Simulation summary

r²SCAN gives Ti2Ru3Ni2Al3 (C2/m) a shortest distance between two atoms of 2.511 Å.
HSE06+D3(BJ) gives a two-dimensional structure of SbVS4 (C2/m) (2L) (remark: doubtful) an electron affinity of 6.5 eV.
WC predicts that the (10-11) facet of 4H-germanium (H-capped slab of thickness 4.2 Å) has an electron affinity of 3.1 eV.
r²SCAN predicts that the (10-10) facet of Ga2AlAs3 (P31m) (18.0 Å thick layer) has a surface energy of 0.7 J/m².
r²SCAN predicts that Mg25Sn2Te27 (Cm) (close dopant pair) has an interaction energy of the pair (negative for attraction) of -0.038 eV.
vdW-DF-cx gives A15 Nb3Au a density of states within about 0.4 eV of the Fermi level of 1.184 states/eV per atom.
optB86b-vdW predicts that Be4Sn4P6BiSb (P1) (remark: doubtful: it includes the strain energy of another functional's geometry) has an energy of formation of -0.1 eV per atom.
r2SCAN+D4+SOC gives LiSrP (P-6m2) a volume of 22 Å³ per atom.
GGA-PBEsol predicts that neutral Va_S (next to 1 Sn and 2 W) in a sheet of SnWMoS6 (27-atom cell, chemical potentials of the pure elements) has a defect formation energy of 2.5 eV.
GGA-PBEsol predicts that Ca3PBr3 (Pm-3m) has a hole mass (harmonic mean over directions) of 0.377 m_e, a shear modulus (Hill average) of 25.77 GPa, a Young's modulus (Hill average) of 63.67 GPa, an elastic constant C11 of 95.32 GPa, an elastic constant C12 of 12.45 GPa and an elastic constant C44 of 18.57 GPa.
MACE-MPA-0 (machine-learned potential) predicts that Fe2Ir2Rh2Pt3 (Cm) (remark: not the ground state) has an energy of formation of -0.1 eV per atom.
r2SCAN+rVV10 predicts that W_Hf in hafnium tritelluride (HfTe3) (P21/m) (1-in-8 replacement) has a density of states within about 0.4 eV of the Fermi level of 0.282 states/eV per atom.
r²SCAN gives the (110) facet of Nb2Mo2CN3 (P2/m) (7.6 Å thick layer) a surface energy of 2.4 J/m².
r²SCAN gives NiAg3Al (Cm) a density of states within about 0.4 eV of the Fermi level of 0.660 states/eV per atom.
GGA-PBEsol predicts that the (100) facet of Bi2Se2Te (Immm) (12.7 Å thick layer) has an ionization potential of 5.2 eV.
PET-OMat-S (machine-learned potential) predicts that CaAuInGa (C2/m) has a bulk modulus of 56 GPa.
r2SCAN+rVV10 gives Sb_W in TiW2NbSe8 (P-6m2) (1-in-8 replacement) a lattice constant a of 3.430 Å, a lattice constant c of 25.81 Å, a mean distance from the doped site to its 6 nearest neighbours of 2.684 Å and a change in volume per atom of 2.314 %.
TASK gives Au8Sn (I4/mmm) a density of states within about 0.2 eV of the Fermi level of 0.267 states/eV per atom.
r²SCAN predicts that Ta4NbGe (Amm2) has a density of states within about 0.4 eV of the Fermi level of 0.728 states/eV per atom and an energy of mixing from Nb5Ge and Ta5Ge in the Cmmm structure of 2.245 meV/atom.
r²SCAN predicts that neutral Ru_i in SrRuP (P4/nmm) (24-atom supercell) has a density of states within about 0.4 eV of the Fermi level of 0.499 states/eV per atom.
SCAN gives the (100) facet of RbSrCl2Br (P4/mbm) (11.4 Å thick layer) an ionization potential of 6.9 eV.
r²SCAN predicts that Ti4CSb2 (I4/mmm) has a density of states within about 0.2 eV of the Fermi level of 0.896 states/eV per atom.
GGA-PBEsol predicts that a (001) thin film of NiAu2Zn2 (thickness ≈ 11 Å, indices referred to the ordered cell, Cu substituted for the outermost Zn) has a density of states within about 0.2 eV of the Fermi level of 0.409 states/eV per atom.
r2SCAN+rVV10 predicts that the (11-20) facet of ZrNbAlC (P-6m2) (4.8 Å thick layer) has a work function of 3.6 eV.